Relaxed structures from a DFT study of anatase TiO2 with 3 Ta for Ti and 1 Li for Ti in 16 formula units; lowest arrangement found, stress-free

They can include metastable forms, forms that only their symmetry keeps from distorting, and reference structures, such as a clean host or a free molecule. Many lattices were held, and may come from another functional. Learned potentials proposed many of the starting structures, and made any amorphous part.

A crystal, started in the anatase structure (1 Li, 32 O, 3 Ta and 12 Ti atoms), loosely relaxed in PBEsol with the lattice free:
48
Lattice="7.6037 -0.0002 0.0031 -0.0002 7.6383 -0.0009 0.0039 -0.0007 9.5828" pbc="T T T"
Ti 7.581 3.81 0.009
Ti 7.582 7.627 0.01
Ta 3.804 3.84 0.055
Ta 3.804 7.611 0.056
O 3.74 1.908 0.317
O 3.775 5.727 0.293
O 7.6 1.908 0.396
O 7.573 5.727 0.383
O 0.001 0.011 1.957
O 3.826 0.089 1.973
O 3.826 3.727 1.972
O 0.001 3.804 1.956
Ti 7.594 1.908 2.382
Li 3.84 5.727 2.432
Ti 7.573 5.727 2.38
Ti 3.81 1.909 2.467
O 1.886 1.908 2.822
O 5.726 1.908 2.816
O 1.842 5.726 2.792
O 5.777 5.725 2.835
O 0.005 1.911 4.389
O 3.803 1.911 4.404
O 7.602 5.732 4.442
O 3.842 5.732 4.554
Ta 1.969 5.73 4.69
Ti 5.708 5.73 4.676
Ti 1.883 1.911 4.777
Ti 5.721 1.911 4.809
O 1.892 0.015 5.19
O 5.728 0.002 5.185
O 1.892 3.807 5.189
O 5.728 3.82 5.185
O 1.878 1.911 6.765
O 5.705 1.91 6.753
O 1.863 5.73 6.803
O 5.723 5.73 6.819
Ti 5.704 3.862 7.101
Ti 5.704 7.618 7.102
Ti 1.87 0.011 7.171
Ti 1.87 3.824 7.171
O 3.794 3.807 7.55
O 3.795 0.016 7.551
O 7.595 0.019 7.589
O 7.595 3.801 7.588
O 5.708 0.017 9.166
O 1.879 3.822 9.157
O 5.708 3.798 9.165
O 1.879 7.633 9.157

A crystal, started in the anatase structure (1 Li, 32 O, 3 Ta and 12 Ti atoms), loosely relaxed in PBEsol with the lattice free:
48
Lattice="7.6098 0.0006 0.0084 0.0006 7.6087 -0.0002 0.0105 -0.0003 9.6211" pbc="T T T"
Ta 0.055 3.812 0
Ti 3.778 7.583 0.013
O 3.798 1.889 0.422
O 7.584 1.876 0.439
O 3.817 5.706 0.425
O 7.566 5.723 0.435
O 3.818 3.799 2.039
O 3.79 7.601 1.987
O 7.582 7.601 2.008
O 7.556 3.798 2.056
Ti 3.775 1.904 2.338
Ti 7.606 1.856 2.42
Ti 3.757 5.693 2.41
Ti 0.038 5.715 2.489
O 1.881 1.875 2.772
O 5.683 1.86 2.822
O 1.884 5.718 2.758
O 5.68 5.73 2.832
O 3.792 1.894 4.393
O 7.574 1.895 4.396
O 3.779 5.732 4.397
O 7.585 5.731 4.405
Ti 5.663 1.861 4.75
Ti 5.652 5.743 4.732
Ta 1.887 1.97 4.902
Ti 1.888 5.709 4.919
O 1.87 3.843 5.042
O 5.678 0.007 5.215
O 5.667 3.804 5.196
O 1.863 7.607 5.154
O 1.902 1.84 6.798
O 5.7 1.884 6.782
O 5.7 5.731 6.789
O 1.905 5.78 6.758
Li 1.924 3.838 7.23
Ta 5.668 3.811 7.209
Ti 1.897 7.578 7.216
Ti 5.686 7.607 7.245
O 3.812 7.606 7.646
O 3.836 3.818 7.718
O 7.563 3.816 7.685
O 7.587 7.607 7.658
O 5.699 0.002 9.212
O 1.891 7.586 9.223
O 5.696 3.777 9.284
O 1.928 3.801 9.432
Ti 3.769 3.815 9.62
Ti 7.608 7.587 9.613

A crystal, started in the anatase structure (LiTa3Ti12O32), loosely relaxed in PBEsol with the lattice free:
{"group": "Pm", "cell": {"a": 7.61, "b": 7.586, "c": 9.657, "beta": 90.12}, "sites": [["Li", "1b", 0.504, 0.5, 0.0054], ["O", "1a", 0.0003, 0, 0.7945], ["O", "1a", 0.2474, 0, 0.5427], ["O", "1a", 0.2481, 0, 0.9557], ["O", "1a", 0.4978, 0, 0.2156], ["O", "1a", 0.4992, 0, 0.7925], ["O", "1a", 0.7514, 0, 0.5441], ["O", "1a", 0.7521, 0, 0.9563], ["O", "1a", 0.998, 0, 0.2078], ["O", "1b", 0.2449, 0.5, 0.9513], ["O", "1b", 0.2453, 0.5, 0.5368], ["O", "1b", 0.4988, 0.5, 0.2367], ["O", "1b", 0.5044, 0.5, 0.7696], ["O", "1b", 0.754, 0.5, 0.5382], ["O", "1b", 0.7553, 0.5, 0.9476], ["O", "1b", 0.9963, 0.5, 0.21], ["O", "1b", 0.9994, 0.5, 0.7861], ["O", "2c", 0.0002, 0.247, 0.0456], ["O", "2c", 0.2474, 0.2475, 0.7048], ["O", "2c", 0.2479, 0.2481, 0.2946], ["O", "2c", 0.4998, 0.2463, 0.4639], ["O", "2c", 0.5011, 0.2475, 0.0529], ["O", "2c", 0.7496, 0.2478, 0.2952], ["O", "2c", 0.7528, 0.2493, 0.7056], ["O", "2c", 0.9987, 0.2457, 0.4571], ["Ta", "1a", 0.5005, 0, 0.0074], ["Ta", "1b", 0.2597, 0.5, 0.7501], ["Ta", "1b", 0.9961, 0.5, 0.0008], ["Ti", "1a", 0.2476, 0, 0.7447], ["Ti", "1a", 0.7508, 0, 0.7434], ["Ti", "1a", 0.9995, 0, 0], ["Ti", "1b", 0.7461, 0.5, 0.7507], ["Ti", "2c", 0.2556, 0.2485, 0.4919], ["Ti", "2c", 0.5002, 0.26, 0.2468], ["Ti", "2c", 0.7468, 0.2527, 0.5008], ["Ti", "2c", 0.9946, 0.2459, 0.2594]]}

A crystal, started in the anatase structure (LiTa3Ti12O32), loosely relaxed in PBEsol with the lattice free:
{"group": "C2", "cell": {"a": 10.768, "b": 10.767, "c": 9.598, "beta": 90.06}, "sites": [["Li", "2b", 0, 0.0017, 0.5], ["O", "4c", 0, 0.5007, 0.7069], ["O", "4c", 0.0008, 0.7482, 0.7939], ["O", "4c", 0.0014, 0.2516, 0.7902], ["O", "4c", 0.0016, 0.0023, 0.7268], ["O", "4c", 0.124, 0.6227, 0.9574], ["O", "4c", 0.1241, 0.6241, 0.5441], ["O", "4c", 0.1241, 0.3759, 0.0453], ["O", "4c", 0.1245, 0.3758, 0.4574], ["O", "4c", 0.1273, 0.8727, 0.0377], ["O", "4c", 0.1278, 0.1252, 0.9612], ["O", "4c", 0.1292, 0.8708, 0.4559], ["O", "4c", 0.1299, 0.1286, 0.5445], ["O", "4c", 0.2477, 0.4994, 0.7943], ["O", "4c", 0.2485, 0.4995, 0.209], ["O", "4c", 0.2495, 0.7483, 0.286], ["O", "4c", 0.2497, 0.2486, 0.2921], ["Ta", "2a", 0, 0.247, 0], ["Ta", "4c", 0.1215, 0.8792, 0.2571], ["Ti", "2a", 0, 0.7467, 0], ["Ti", "2b", 0, 0.5017, 0.5], ["Ti", "4c", 0.1255, 0.1231, 0.7331], ["Ti", "4c", 0.1257, 0.3758, 0.2572], ["Ti", "4c", 0.1263, 0.624, 0.7496], ["Ti", "4c", 0.2492, 0.9997, 0.9931], ["Ti", "4c", 0.2498, 0.7482, 0.4998]]}

A crystal, started in the anatase structure (1 Li, 32 O, 3 Ta and 12 Ti atoms), loosely relaxed in PBEsol with the lattice free:
48
Lattice="7.5942 -0.0008 0.0047 -0.0008 7.6142 -0.0033 0.0059 -0.004 9.6358" pbc="T T T"
Ti 3.743 3.786 0.014
Ta 7.588 7.559 0.072
Ti 0.019 3.824 0.159
O 7.571 5.686 0.224
O 3.784 1.901 0.43
O 7.572 1.918 0.353
O 3.783 5.724 0.417
O 3.799 0.02 1.995
O 0.015 0.071 1.977
O 0.028 3.747 1.971
O 3.794 3.801 2
Ti 0.016 1.922 2.402
Ti 3.773 1.897 2.437
Li 0.017 5.702 2.463
Ta 3.783 5.726 2.483
O 1.917 1.91 2.835
O 5.689 1.908 2.834
O 1.918 5.712 2.923
O 5.684 5.72 2.894
O 0.01 1.924 4.41
O 3.796 1.908 4.401
O 3.805 5.731 4.488
O 0.009 5.714 4.694
Ti 5.793 5.735 4.736
Ti 1.899 1.928 4.844
Ti 5.714 1.901 4.759
Ti 1.839 5.71 4.807
O 1.915 0.02 5.248
O 5.699 0.028 5.236
O 5.684 3.804 5.226
O 1.928 3.808 5.259
O 1.916 1.917 6.811
O 5.671 1.908 6.804
O 1.936 5.717 6.876
O 5.652 5.733 6.858
Ti 1.896 0.005 7.162
Ti 5.705 0.011 7.173
Ti 1.884 3.842 7.219
Ta 5.724 3.83 7.241
O 3.8 0.036 7.646
O 7.588 0.036 7.592
O 0.02 3.791 7.598
O 3.785 3.788 7.671
O 1.911 0.016 9.21
O 5.678 0.016 9.206
O 1.907 3.793 9.238
O 5.686 3.791 9.243
Ti 3.792 0.014 9.585

A crystal, started in the anatase structure (LiTa3Ti12O32), relaxed in PBEsol with the lattice free:
{"group": "Pmm2", "cell": {"a": 7.583, "b": 7.641, "c": 9.613}, "sites": [["Li", "1d", 0.5, 0.5, 0.2548], ["O", "1a", 0, 0, 0.0365], ["O", "1a", 0, 0, 0.4523], ["O", "1b", 0, 0.5, 0.0349], ["O", "1b", 0, 0.5, 0.459], ["O", "1c", 0.5, 0, 0.0275], ["O", "1c", 0.5, 0, 0.4537], ["O", "1d", 0.5, 0.5, 0.0255], ["O", "1d", 0.5, 0.5, 0.4798], ["O", "2e", 0.2472, 0, 0.2891], ["O", "2e", 0.2485, 0, 0.7001], ["O", "2f", 0.245, 0.5, 0.7062], ["O", "2f", 0.2476, 0.5, 0.2951], ["O", "2g", 0, 0.2464, 0.7867], ["O", "2g", 0, 0.2483, 0.1992], ["O", "2h", 0.5, 0.2379, 0.1998], ["O", "2h", 0.5, 0.2485, 0.7821], ["O", "4i", 0.248, 0.249, 0.537], ["O", "4i", 0.2485, 0.2491, 0.95], ["Ta", "1b", 0, 0.5, 0.2497], ["Ta", "2h", 0.5, 0.2533, 0.0007], ["Ti", "1a", 0, 0, 0.2452], ["Ti", "1c", 0.5, 0, 0.2517], ["Ti", "2e", 0.2485, 0, 0.4964], ["Ti", "2f", 0.2598, 0.5, 0.49], ["Ti", "2g", 0, 0.2475, 0.9888], ["Ti", "4i", 0.25, 0.2528, 0.7361]]}

A crystal, started in the anatase structure (LiTa3Ti12O32), relaxed in r2SCAN+rVV10 with the lattice free:
{"group": "Pmm2", "cell": {"a": 7.591, "b": 7.645, "c": 9.577}, "sites": [["Li", "1d", 0.5, 0.5, 0.2545], ["O", "1a", 0, 0, 0.0355], ["O", "1a", 0, 0, 0.4528], ["O", "1b", 0, 0.5, 0.0337], ["O", "1b", 0, 0.5, 0.4586], ["O", "1c", 0.5, 0, 0.0281], ["O", "1c", 0.5, 0, 0.4546], ["O", "1d", 0.5, 0.5, 0.0254], ["O", "1d", 0.5, 0.5, 0.479], ["O", "2e", 0.2472, 0, 0.2884], ["O", "2e", 0.2488, 0, 0.7008], ["O", "2f", 0.2455, 0.5, 0.7066], ["O", "2f", 0.2476, 0.5, 0.2935], ["O", "2g", 0, 0.2465, 0.786], ["O", "2g", 0, 0.2483, 0.1996], ["O", "2h", 0.5, 0.2387, 0.2013], ["O", "2h", 0.5, 0.2488, 0.7821], ["O", "4i", 0.2481, 0.2491, 0.5364], ["O", "4i", 0.2489, 0.249, 0.951], ["Ta", "1b", 0, 0.5, 0.2492], ["Ta", "2h", 0.5, 0.2535, 0.0019], ["Ti", "1a", 0, 0, 0.245], ["Ti", "1c", 0.5, 0, 0.2523], ["Ti", "2e", 0.2483, 0, 0.4965], ["Ti", "2f", 0.2603, 0.5, 0.489], ["Ti", "2g", 0, 0.2474, 0.9884], ["Ti", "4i", 0.2504, 0.253, 0.7363]]}

A crystal, started in the anatase structure (LiTa3Ti12O32), relaxed in LDA with the lattice free:
{"group": "Pmm2", "cell": {"a": 7.528, "b": 7.586, "c": 9.515}, "sites": [["Li", "1d", 0.5, 0.5, 0.2557], ["O", "1a", 0, 0, 0.0354], ["O", "1a", 0, 0, 0.4525], ["O", "1b", 0, 0.5, 0.0335], ["O", "1b", 0, 0.5, 0.4592], ["O", "1c", 0.5, 0, 0.0299], ["O", "1c", 0.5, 0, 0.4551], ["O", "1d", 0.5, 0.5, 0.0275], ["O", "1d", 0.5, 0.5, 0.4797], ["O", "2e", 0.2472, 0, 0.2886], ["O", "2e", 0.2487, 0, 0.7008], ["O", "2f", 0.2453, 0.5, 0.7062], ["O", "2f", 0.2484, 0.5, 0.294], ["O", "2g", 0, 0.2464, 0.7856], ["O", "2g", 0, 0.2478, 0.1989], ["O", "2h", 0.5, 0.2389, 0.202], ["O", "2h", 0.5, 0.2486, 0.7818], ["O", "4i", 0.2477, 0.249, 0.536], ["O", "4i", 0.2484, 0.249, 0.95], ["Ta", "1b", 0, 0.5, 0.249], ["Ta", "2h", 0.5, 0.2534, 0.0015], ["Ti", "1a", 0, 0, 0.2451], ["Ti", "1c", 0.5, 0, 0.2525], ["Ti", "2e", 0.2485, 0, 0.4963], ["Ti", "2f", 0.2596, 0.5, 0.4899], ["Ti", "2g", 0, 0.2473, 0.9884], ["Ti", "4i", 0.25, 0.2526, 0.7359]]}
